DFT results

| compound | space group | system | theory | remark | result |
|---|---|---|---|---|---|
| CoNi₃Si₄ | P2₁/m | - | r2SCAN-L | - | magnetic moment 0.0 μB/atom |
| Gd₂I₂Si | P3̄m1 | - | HSE06 | - | computed band gap 0.5 eV |
| AlNTi₃ | P4/mbm | without spin polarization | r2SCAN | - | formation energy -1.0 eV/atom |
| LuMoO₄ | P1̄ | (221̄) surface | r2SCAN | perhaps lowered by a distortion | surface energy 1.2 J/m2 |
| Ca₃Co₁₆GaO₃₂ | P1 | - | r2SCAN+U | - | formation energy -1.4 eV/atom |
| Cu₈Ge₄Mg₄PTe₁₅ | Cm | (201̄) surface | r2SCAN | - | surface energy 0.4 J/m2 |
| Cs2Mg3SnP4 | Cm | (001) surface | r2SCAN | may be polar | surface energy 0.4 J/m2 |
| GePt₂Y | Pnma | (201) surface | r2SCAN+rVV10 | - | surface energy 1.5 J/m2 |